DFT results

Crystal; Symmetry; Case; Method; Result
Ga3AlP2Sb2; R3m; under uniaxial strain of +2.4% in the [11-20] direction, other dimensions fixed; GGA-PBEsol; min. optical phonon freq. at Γ (imag. as negative) 39.65 1/cm
Ca2SnF8; C2/m; -; SevenNet-0 (machine-learned potential); min. optical phonon freq. at Γ (imag. as negative) 91.85 1/cm
Ba2SrMn2O8; R-3m; -; HSE; min. optical phonon freq. at Γ (imag. as negative) -51.00 1/cm
Nb2Pd; Fmmm; under biaxial strain of -1% in the (100) plane; HSE; min. optical phonon freq. at Γ (imag. as negative) 92.42 1/cm
Hf4PbSiAs6; I-42m; -; r²SCAN; min. optical phonon freq. at Γ (imag. as negative) 57.93 1/cm
Ca2ZnGa; Fm-3m; on the lattice of Ca2AuGa; GGA-PBEsol; "min. optical phonon freq. at Γ (imag. as negative) 80.39 1/cm; λep 0.564; conduction-electron mean free path at room temperature 5.488 nm"
YInGaAlP4; Pm; -; PET-OMAD-S (machine-learned potential); min. optical phonon freq. at Γ (imag. as negative) 27.74 1/cm
GaB2As2Sb; Imm2; -; GGA-PBEsol; min. optical phonon freq. at Γ (imag. as negative) 69.48 1/cm